crystal & symmetry & theory & wavelength of the dip in R(λ) [nm] & reflectance at the dip [%] \\
\hline
Sc4Au3Zn & R-3m & DFT-r2SCAN & 500 & 33 \\
Ti5MgN6 & C2/m & DFT-r2SCAN & 470 & 15 \\
Bi2SnIn & P4/mmm & r2SCAN+rVV10 & 550 & 77 \\
IrLaSb2 & Cmmm & r2SCAN+rVV10 & 420 & 44 \\
CoTi2 & Cmcm & DFT-r2SCAN & 520 & 53 \\
Ti6Si2P & P-62m & DFT-r2SCAN & 510 & 41 \\
WRu5 & Amm2 & DFT-r2SCAN & 690 & 65 \\
Co2LaB6 & Immm & DFT-r2SCAN & 420 & 38 \\
InBi2Ba3O9 & P-3m1 & DFT-r2SCAN & 620 & 10 \\
In4AsSe3 & I4/mmm & r2SCAN+rVV10 & 630 & 17 \\
La2CaSb2 & P4/mbm & r2SCAN+rVV10 & 670 & 36 \\
Fe2W & Fd-3m & DFT-r2SCAN & 700 & 55 \\
Al9Co2Ba & P6/mmm & DFT-r2SCAN & 420 & 51 \\
ordered Mg3In0.75Al0.25 & P4/mmm & DFT-r2SCAN & 550 & 81 \\
BaPdPt & Imma & DFT-r2SCAN & 410 & 39 \\
AuNi2Sc & P4/mmm & DFT-r2SCAN & 430 & 56 \\